Crystal & Space group & Case & Method & Theoretical band gap [eV] \\
\hline
SnSi$_2$Ge$_3$(11-20) & P3m1, No. 156 & H-terminated 8.1 Å slab & DFT (LDA) & 1.16 \\
BiSbSeTe$_2$ & R3m, No. 160 & atomically thin sheet, 2L & HSE06@PBE & 0.66 \\